According to r²SCAN+rVV10, Ta on free-standing pristine 1L 1H-WSe2 under +4% biaxial strain (tensile) (as adsorbed) (remark: this method missed its lab check) has a vertical distance from the sheet midplane of 3.08 Å.